Q: What does transition-state theory on optB88-vdW//r2SCAN+rVV10 give for the reaction [C2H5O]* + Mo(CO)6 → [C2H5O]Mo(CO)5* + CO at a full inhibitor layer of ethanol (bound by EtOH + OH* → C2H5O* + H2O; 5.4 per nm²) on OH-terminated amorphous Al<sub>2</sub>O<sub>3</sub> (7.2 OH nm⁻²) (A = 1.11 nm², P = 10 Pa) (remark: not checked against measurements; one patch of a glass that a learned potential made; the slab has a lower form; with estimated vibrations)?
A: The log₁₀ of the net reaction rate per surface site (s⁻¹) at 150 °C, side reactions ignored is -13.1, the log₁₀ of the net reaction rate per surface site (s⁻¹) at 250 °C, side reactions ignored is -10.7 and the log₁₀ of the net reaction rate per surface site (s⁻¹) at 350 °C, side reactions ignored is -9.0.